DFT results

NaMgPb (space group P4/nmm, No. 129) was studied in DFT-r2SCAN, where its reflectance difference between polarizations at 300 nm equals 6 points.